Simulation summary

* cubic Fr2TlAlF6 (francium thallium aluminum fluoride) (#225), (110) face, 9.6 Å thick film: DFT (r2SCAN) electron affinity 2.04 eV
* trigonal Cs2H6Si (11-20) (#164), 8.6 Å thick film: PBEsol+D3 electron affinity 1.75 eV
* GdNiO3 (Pnma), (100) surface, 5.5 Å film: DFT-PBEsol electron affinity 5.38 eV
* orthorhombic Ga5PSb4 (100) (#44), 8.5 Å thick film: DFT (r2SCAN) electron affinity 3.92 eV
* GaAlSb2 (Pmn21), (100) surface, 13.0 Å film: hybrid DFT (HSE06) electron affinity 3.75 eV
* monoclinic lithium fluorosulfate (#12), ultrathin sheet, layer count 2: DFT (LDA) electron affinity 2.29 eV
* Cs2PdBi2 (Cmcm), (010) surface, 22.7 Å film: r2SCAN+D3(BJ) electron affinity 1.66 eV
* tetragonal Al3As5B2 (100) (#119), 7.4 Å thick film: HISS electron affinity 4.25 eV
* monoclinic Hf2Zr2SnS10 (hafnium zirconium tin sulfide) (#12), ultrathin sheet, layer count 2: DFT (LDA) electron affinity 5.79 eV
* orthorhombic rubidium trichlorostannate (010) (#38), 19.0 Å thick film: rev-vdW-DF2 (remark: doubtful: the cells may differ in a second way, such as a distortion that only some of them made, so their differences needn't come from the stated change) electron affinity 3.27 eV
* trigonal YScCu2O4 (yttrium scandium copper oxide) (#164), (11-20) face, 8.4 Å thick film: hybrid DFT (HSE06) electron affinity 1.40 eV
* CdI2-type cobaltous bromide, ultrathin sheet, layer count 2: vdW-DF-cx+U+SOC electron affinity 4.52 eV
* rhombohedral Ba2AuP (barium gold phosphide) (#166), (11-20) face, 13.9 Å thick film: DFT-PBEsol electron affinity 2.80 eV
* trigonal CaSn2Te3 (calcium tin telluride) (#164), (11-20) face, 11.1 Å thick film: DFT (r2SCAN) electron affinity 3.73 eV
* tetragonal FrK2CrO4 (francium potassium chromium oxide) (#121), (100) face, 15.9 Å thick film: DFT (r2SCAN) electron affinity 2.55 eV
* cubic BaCuAs (barium copper arsenide) (#198), (001) face, 6.6 Å thick film: mTASK electron affinity 0.65 eV
* K2NaNbSe4 (potassium sodium niobium selenide), (100)-oriented slab, ≈12-Å-thick layer, indices in the ordered crystal's lattice basis: TM electron affinity 3.92 eV
* orthorhombic HNSr (001) (#63), 13.6 Å thick film: TM electron affinity 1.44 eV
* monoclinic AgCrFO3 (#12), ultrathin sheet, layer count 2: HSE06+D3 electron affinity 5.56 eV
* WMoS3Se, neutral S vacancy (site 3 of 3) in a sheet, 36-atom cell: DFT-PBEsol (remark: doubtful) electron affinity 4.66 eV
* orthorhombic BaSrCdAs2 (barium strontium cadmium arsenide) (#36), (100) face, 4.5 Å thick film: HSEsol electron affinity 1.52 eV
* monoclinic Ge5Si (001) (#12), 10.2 Å film with H-terminated surfaces: HSEsol electron affinity 3.21 eV
* tetragonal lanthanum orthotantalate (101) (#88), 9.7 Å thick film: hybrid DFT (HSE06) electron affinity 0.92 eV
* orthorhombic germanium disulphide (010) (#43), 9.4 Å thick film: hybrid DFT (HSE06) electron affinity 4.38 eV
* ClSbSe, ultrathin sheet: DFT (r2SCAN) (remark: doubtful) electron affinity 4.47 eV
* PbClI (P3m1), sheet, 3 layers: rev-vdW-DF2 (remark: doubtful) electron affinity 4.00 eV
* Al2Te3 (Cc), (010) surface, 12.7 Å film: hybrid DFT (HSE06) electron affinity 3.79 eV
* tetragonal CuFSSr (100) (#129), 17.5 Å thick film: r2SCAN+D4 electron affinity 1.69 eV
* monoclinic LiVTiSe4 (lithium vanadium titanium selenide) (#8), (010) face, 3.5 Å thick film: hybrid DFT (HSE06) electron affinity 4.60 eV
* monoclinic SrCa4S5 (strontium calcium sulfide) (#12), (100) face, 17.5 Å thick film: hybrid DFT (HSE06) electron affinity 2.77 eV
* Ca2VO4 (calcium vanadium oxide), (010)-oriented slab, ≈14-Å-thick layer, indices in the ordered crystal's lattice basis: hybrid DFT (HSE06) electron affinity 1.21 eV
* tetragonal Mg2SeTe (110) (#123), 8.6 Å thick film: DFT (LDA) electron affinity 4.46 eV